## ReRb₂Br₆ in No. 225
PBEsol results
remark: not the ground state
magnetic moment per atom: 0.33 μ_B/atom

## PtMo₃Se₃STe₄ in No. 8
MVS results
N(E) within ~0.4 eV of EF: 0.296 states/eV per atom

## SnTiPb₂O₆ in No. 146, neutral vacancy on the Pb sublattice (site 2 of 2), 30-atom cell, from the pure elements
r2SCAN results
ΔEf: 4.73 eV

## ZnPt₄Sc₂Si₃ in No. 115, neutral Si-on-Pt antisite defect (site 2 of 3), 30-atom cell, from the pure elements
MACE-MPA-0 (machine-learned potential) results
ΔEf: 1.73 eV

## Ga₇InP₅As₃ in No. 8, neutral In-on-As antisite defect (site 2 of 3), 32-atom cell, from the pure elements
PBEsol results
remark: doubtful
ΔEf: 2.15 eV

## CuPd₂Ca₂ in No. 12, Ni-on-Pd substitution, 1 in 12
PET-OMat-S (machine-learned potential) results
ΔE_sub: 1.08 eV

## W2TiMoTe8 in P3m1, neutral Te vacancy (site 2 of 8), 36-atom cell, from the pure elements
r2SCAN results
remark: doubtful: it includes the strain energy of another functional's geometry
ΔEf: 2.20 eV

## In₈Cu₄Ca in No. 12, neutral vacancy on the In sublattice (site 4 of 4), 26-atom cell
r2SCAN+D4 results
N(E) within ~0.4 eV of EF: 0.317 states/eV per atom

## SnIr₂U₂ in No. 127
HISS results
calculated band-gap energy: 0.00 eV

## Pt5Se8Te2 in P-3m1, neutral Pt vacancy (site 2 of 3), 45-atom cell, from the pure elements
r2SCAN+D3(BJ)+SOC results
remark: doubtful: it includes the strain energy of another functional's geometry
ΔEf: 2.08 eV

## Mn2Fe3Co2, (110) film, about 11 Å thick (on the ordered crystal's own axes), with Pt for the outermost Co
EV93 results
magnetic moment per atom: 1.88 μ_B/atom

## Co4Hf2SiGe3 in Amm2
PBEsol results
remark: doubtful: it relaxed to a cell whose proportions differ from the given one's by over 8%
formation energy per atom: -0.57 eV atom⁻¹

## Sn₂Ti₂Sc₂O in No. 139, F-on-O substitution, 1 in 5
HSE06 results
remark: doubtful: the cells may differ in a second way, such as a distortion that only some of them made, so their differences needn't come from the stated change
N(E) within ~0.4 eV of EF: 0.606 states/eV per atom

## Mn4FeAl5 in P4/mmm, (110) surface, 7.9 Å film
r2SCAN results
magnetic moment per atom: 1.40 μ_B/atom

## Hf2Ir2CoNiAl2 in P-4m2, Ga substituting for Al, 12.5% Ga
PBEsol results
lattice parameter along the a axis: 4.354 Å
lattice constant c: 6.167 Å
average distance from the dopant site to its 8 nearest neighbors: 2.686 Å
volume change per atom: -0.017 %

## Zn₃Ni₂Pd (110) surface in No. 123, 7.8 Å film
r2SCAN results
E_vac − EF: 4.55 eV

## TiMo3S5Se3 in Cm, As substituting for Se (site 2 of 3), 1 in 6
rVV10 results
N(E) within ~0.4 eV of EF: 0.554 states/eV per atom

## InAs in P42/mnm, (001) surface, 10.8 Å film
PBEsol results
EA: 4.58 eV
experimental value: InAs (phase not stated): electron affinity = 4.9 eV (vacuum-cleaved surface)

## Fe (111) surface in No. 225, 5.9 Å film
PBEsol results
remark: doubtful
maximum atom-resolved spin moment: 1.326 μB

## Ti₄LaCa₃O₁₂ in No. 6, vanadium-on-Ti substitution (site 2 of 2), 1 in 8
r2SCAN+D3(BJ)-ATM results
N(E) within ~0.4 eV of EF: 0.159 states/eV per atom
spin polarisation in the vicinity of the Fermi level: 30.60 %
cell spin magnetic moment: 2.609 μB
maximum atom-resolved spin moment: 1.595 μB

## Ir₂MoHg in No. 123
r2SCAN results
lattice parameter along the a axis: 2.845 Å
lattice constant c: 7.873 Å
density: 17.75 g/cc
average nearest-neighbour interatomic distance: 2.722 Å
mean interatomic distance between iridium and its 12 nearest neighbouring atoms: 2.827 Å

## Sn₂VSe₆ in No. 162, atomically thin sheet, 2 layers
MS0 results
E_vac − EF: 5.72 eV

## La2Sb in Pnma, (001) surface, 21.0 Å film
HSE12 results
N(E) within ~0.2 eV of EF: 0.794 states/eV per atom

## Rh₃Ru₄ (0001) surface in No. 176, 8.5 Å film
HSE06 results
remark: doubtful: it includes the strain energy of another functional's geometry
specific surface energy: 2.67 J m-2